Calculated properties

[AM05] (110)-oriented monoclinic ordered W0.5Mo0.5Si2 surface in C2/m, monoclinic, thickness t = 8.9 Å: vacuum work function = 4.86 eV
[PBE+D3(BJ)] rhombohedral AsSSbTe2 in R3m, rhombohedral, atomically thin sheet, N = 2 layers: computed E_gap = 0.64 eV
[vdW-DF-cx] PtNi2 in P2/m: net spin moment = 0.54 Bohr magnetons per atom
[LDA] Ge3Si3N8 in C2, O substituting for N (site 1 of 4), 6.25% O (remark: doubtful): net μ_spin per cell = 1 μ_B